[HSE06] Sn2Zn3O5 (R3m): cell volume per atom = 15 A^3/atom
[rigid-ion Morse (force field)] Sc2ZnO4 (R3m): cell volume per atom = 12 A^3/atom
[PET-OMAD-S+D3(BJ) (machine-learned potential)] SrSeS (Cmcm): cell volume per atom = 25 A^3/atom
[MS2] ordered Mg0.5Cd0.5O (R-3m), +1% biaxial strain in the (0001) plane: cell volume per atom = 11 A^3/atom